First-principles data

HSE06 run on diamond cubic Si (space group Fd-3m), interstitial Ir, charge 0, spin 1/2, about Cs symmetry, nucleus: Si with 4 Si at 2.33 to 2.52 Å and 1 Ir at 2.44 Å, 3.96 Å from the atom with the most spin, mean of 2 alike finished: N↑ − N↓ in the atom's Voronoi cell = 0.026 electrons, s-orbital spin population in the atom's PAW sphere = -0.001 electrons, net p-electron spin within the atom's projector augmented-wave sphere = 0.005 electrons, d-projected spin magnetization within the atom's PAW sphere = 0.003 electrons